gallium(III) antimonide (GaSb) (F-43m), knocked-on gallium atom, bonded to 4 Sb, 144-atom cell at 0 K, kicked about 3° off [110], 38° from pointing at a bonded neighbour, on a line that passes 0.2 Å from the Ga atom 4.3 Å ahead / r²SCAN molecular dynamics / greatest distance of the primary recoil atom from its original site for an initial kinetic energy of 6.91 eV: 3.36 angstrom / greatest distance of the primary recoil atom from its original site for an initial kinetic energy of 7.57 eV: 3.66 angstrom / greatest distance of the primary recoil atom from its original site for an initial kinetic energy of 8.29 eV: 5.55 angstrom
elemental silicon (Si), pair made of a substitutional Se atom and a substitutional Al atom, charge 0, spin 1/2, about C3v symmetry, nucleus: Si with 4 Si at 2.35 to 2.36 Å, 5.81 Å from the atom with the most spin, mean of 6 alike / r²SCAN on HSE06 geometries (remark: probably depends on the cell's size) / net unpaired spin inside the atomic Voronoi polyhedron: 0.009 electrons
0°-aligned MgBr<sub>2</sub>-on-HfSe<sub>2</sub> heterobilayer with AbC-BcA stacking order, sites lettered from the bottom, anions in capitals, strained to a common lattice / optB86b-vdW (remark: not checked against measurements) / valence band maximum with respect to the top-surface vacuum level: -5.628 eV / conduction band minimum relative to the top vacuum level: -5.027 eV
zircon (ZrSiO<sub>4</sub>), pair made of a H interstitial defect and F substituting for O, charge -1, spin 1/2, about C1 symmetry, nucleus: F with 1 Si at 1.96 Å, 1 H at 2.03 Å and 2 Zr at 2.25 to 2.30 Å, part of the defect, 2.3 Å from the atom with the most spin / PBEsol on HSE06 geometries / net unpaired spin inside the atomic Voronoi polyhedron: 0.022 electrons